DFT results

2H-aluminum nitride, P dopant on a N site / DFT-HSE06 (remark: the host's gap may be too narrow) / transition level above valence band (+2/+1) 0.55 eV / transition level below conduction band (+2/+1) 5.04 eV / transition level above valence band (+1/0) 0.94 eV / transition level below conduction band (+1/0) 4.66 eV
gaseous Y(acac)3, acac: acetylacetonato / PBE0-D3(BJ) / dipole moment 0.02 D / HOMO energy -6.43 eV / computed HOMO-LUMO gap 5.24 eV / zero-point energy 884.5 kJ/mol / standard entropy at 298 K 742 J/(mol K) / harmonic wavenumber of the strongest infrared band 1652 cm-1
gaseous SnHCl, name: chlorohydridotin / ωB97X-D3(BJ) / Hirshfeld charge on the Sn atom 0.39 e / Hirshfeld charge on the H atom -0.13 e / Hirshfeld charge on the Cl atom -0.26 e
the gas-phase reaction SnCl3(OH) → SnCl3 + OH / a collision-limit estimate on CCSD(T)//PBE0-D3(BJ) (remark: not checked against measurements) / log10 of an upper bound on the high-pressure rate constant in s⁻¹ (200 °C) -22.5 / log10 of an upper bound on the high-pressure rate constant in s⁻¹ (300 °C) -15.5 / log10 of an upper bound on the high-pressure rate constant in s⁻¹ (400 °C) -10.7
hexagonal Zr4Al3 (space group P6/mmm, No. 191), chlorine displaced off-center from the zirconium lattice site, Zr site, Wyckoff position 2d / DFT-r2SCAN / relaxation volume (189-site supercell) 4.9 Å³ / distance from the defect atom to the nearest Zr atom 2.56 Å / displacement of the Cl defect atom from the center of its site 1.05 Å
bare Ru(0001) versus amorphous SiO2 with 4.1 OH per nm², initial uptake of (2,4-dimethylpentadienyl)(ethylcyclopentadienyl)ruthenium after the inhibitor 3-hexyne (100 Pa; a layer with a one-molecule gap in each cell wherever it stays), precursor at 10 Pa / transition-state theory on rev-vdW-DF2//r2SCAN+rVV10 (no better than guessing on published processes) (remark: this method missed its lab check on sticking probabilities; first steps on ideal surfaces, not a film's selectivity; one patch of a glass that a learned potential made; the limits are for a further step that takes 1 s or no time; the slab has a lower form; this approach missed its lab check on selectivity; uptake on Ru(0001) is rough; uptake on SiO2 is rough) / lower limit of log10 of the uptake rate on Ru(0001) over that on SiO2 (150 °C) -14.4 / upper limit of log10 of the uptake rate on Ru(0001) over that on SiO2 (150 °C) -5.0
H2 interstitial in amorphous In2O3, EF = E_CBM, with respect to H2(g) / DFT-HSE06 (remark: a learned potential made the glass; not checked against measurements) / standard deviation over sites beside voids of the formation energy (charge 0, where H2 stays whole) 0.06 eV
Cu5/Si0.5Ge0.5(100)-(2×1):H (one H per surface dimer atom) / r2SCAN+rVV10 (remark: this method missed its lab check; reactions weren't searched for, so a lower one may exist) / energy of a form that breaks surface bonds, relative to the lowest intact form -1.10 eV